formula & system & functional & remark & phonon frequency at the scattering resonance [THz] \\
\hline
3C-silicon carbide & point defect Fe$_{\mathrm{Si}}$, net charge: +1, unpaired electrons: 1 & HSE06 (partly with r2SCAN force constants) + T-matrix & not checked against measurements; the defect's scattering is probably a little low; a weak resonance can come from the cell's size; leaves out scattering by the defect's spin or reorientation; from a small supercell, whose images affect the defect strongly & 6.2 \\